compound, space group, functional, "near-Fermi-level density of states (DOS, window half-width ≈ 0.2 eV) [states/eV per atom]"
W8Ni, I4/mmm, SG4, 0.780